DFT results

Crystal & Case & Theory & Remark & Nearest Ir neighbour distance from the B solute [Å] & Nearest Al neighbour distance from the B solute [Å] & Nearest Ta neighbour distance from the B solute [Å] & Boron solute atomic volume from Voronoi analysis [Å3] \\
\hline
interstitial B at the coincidence interface of IrAl(110) with Ta-terminated WC-type TaN(0001) & most stable site, one solute atom per 1.14 nm², matched at 9:16 surface cells, rotated by 5.9°, TaN strained by -0.4% and -4.2% & DFT (r2SCAN) & an idealized interface, with no sites tried inside the TaN & 2.05 & 2.17 & 2.22 & 9.9 \\